Calculated properties

* Sm-doped polar orthorhombic ZrO2 (Pca2₁) with Sm on 18.8% of cation sites and charge-compensating vacancies on 4.69% of O sites, fully relaxed, one Zr26Sm6O61 SQS, uniform switching through the tetragonal P4_2/nmc structure: HSE06 on r2SCAN+rVV10 geometries (remark: not checked against measurements; the polar phase is strongly distorted; the reversed state isn't stable) barrier to reach the tetragonal phase 0.9 meV per formula unit
* reduced-density amorphous InGaZnO4 (ρ = 5.24 g cm⁻³), In atom (bonded to 5 O at 2.10 to 2.23 Å), pristine, quenched model 4: r²SCAN (remark: such values missed their lab check, which had only other elements; a learned potential made the glass) ¹¹⁵In quadrupole coupling C_Q (eQV_zz/h) 315 MHz, electric field gradient asymmetry parameter 0.44
* gas-phase reaction Hf(NMe2)4(OMe2) → Hf(NMe2)4 + Me2O: r2SCAN-D4//PBE0-D3(BJ) (remark: not checked against measurements) bond strength as the dissociation enthalpy at T = 298 K 38.8 kJ mol⁻¹
* pseudomorphic W on Ta(110): GGA-PBEsol (remark: the same calculation in r2SCAN+rVV10 missed its lab check on wetting) film growth energy per atom for ML 1 with unstrained bulk metal as the reference (negative sign = wetting) 0.37 eV, energy cost per atom of growing monolayer 2 from strain-free bulk metal 0.07 eV, energy cost per atom of growing monolayer 3 from strain-free bulk metal 0.08 eV, formation energy of the first monolayer per unit area, from the bulk metal and the bare substrate 0.78 J m⁻², mean adatom binding energy in the first ML, gas-phase atom reference (positive = bound) 8.77 eV, energy per atom to bury the first monolayer beneath the top substrate layer -0.40 eV
* gaseous MgH2, name: magnesium dihydride: PBE0-D3(BJ)//ωB97X-D3(BJ) (remark: not checked against measurements; the ion is at best metastable) electron affinity E(optimized neutral) − E(optimized anion) 0.23 eV, vertical detachment energy of the anion 0.69 eV
* gas-phase dissociation MgCl(NHtBu) → Mg(NHtBu) + Cl: r2SCAN-D4//ωB97X-D3(BJ) (remark: not checked against measurements) dissociation energy at 0 K 4.82 eV
* hydroxylated anatase TiO2 (001) facet with 4.7 singly coordinated OH groups per nm², C atom (in C9H21O6Ti; bonded to 3 H and C; one of 6 alike) of the adsorbed product of the step O-Ti(OiPr)3* + O3 → O-Ti(OiPr)2(OCMe2-OOOH)* (earlier: Ti(OiPr)4 binds at O-H and loses OiPr as iPrOH), surface coverage 0.78 nm⁻²: r2SCAN ΔSCF on r2SCAN+rVV10 geometries (remark: not checked against measurements; the real surface's full reconstruction is left out; the product may have lower forms) core-level C 1s binding-energy shift (relative to C bonded to 3 H and C in gaseous Ti(OiPr)4) -0.29 eV, initial-state part of the C 1s shift (relative to C bonded to 3 H and C in gaseous Ti(OiPr)4) 0.50 eV, final-state (screening) part of the C 1s shift (relative to C bonded to 3 H and C in gaseous Ti(OiPr)4) -0.79 eV
* Me-amd* + SiH3* formation from SiH3N(C(CH3)(NCH3))(CH3)* on (111)-oriented, Si-terminated CoSi2, Me-amd: N,N'-dimethylacetamidinate: harmonic transition-state theory on optB88-vdW//rev-vdW-DF2 (remark: the same calculation in rev-vdW-DF2 missed its lab check on barriers) lg(k_fwd/s⁻¹) at 200 °C 2.8, lg(k_fwd/s⁻¹) at 300 °C 4.4, lg(k_fwd/s⁻¹) at 400 °C 5.5, log10 of the site-normalized backward rate constant in s⁻¹ at unit coverages, 300 °C -3.7, log10 of the reaction probability per incident gas molecule at 300 °C -5.2
* surface step CHC* ⟶ CH* + C* on the silicon-terminated (112) facet of tetragonal MoSi2: harmonic transition-state theory on optB88-vdW//rev-vdW-DF2 (remark: the same calculation in rev-vdW-DF2 missed its lab check on barriers; the surface itself rearranges; a much lower path may exist) log10 of the site-normalized backward rate constant in s⁻¹ at unit coverages, 300 °C 0.1
* reaction SnBr3I(g) → SnBr3(g) + I(g): ωB97M-V//ωB97X-D3(BJ) (remark: not checked against measurements) dissociation energy at 0 K 2.27 eV
* amorphous ternary oxide containing gallium and zinc in a mole ratio of 1 to 1, O atom (bonded to 4 Zn; 3.13 Å from the defect) at an O vacancy (charge +2; the missing O was bonded to 2 Ga and 2 Zn; nearest metals Ga at 2.5 Å, Zn at 2.6 Å, Zn at 3.0 Å, Ga at 3.1 Å and Zn at 3.1 Å): HSE06 on r2SCAN geometries (remark: such values missed their lab check; a learned potential made the glass) ¹⁷O C_Q 2.01 MHz
* Lu-doped polar orthorhombic ZrO2 (Pca2₁) with Lu on 6.25% of cation sites and charge-compensating vacancies on 1.56% of O sites, fully relaxed, one Zr30Lu2O63 SQS, uniform shift-across (SA) switching path through Pbcm, O passing through the cation planes: r²SCAN (remark: the same calculation in r2SCAN+rVV10 missed its lab check; real films switch at far lower fields) forward-switching intrinsic E_c, from the steepest gradient of the energy–polarization path 16.2 MV/cm, homogeneous-switching coercive field from the path's steepest slope, backward 15.2 MV/cm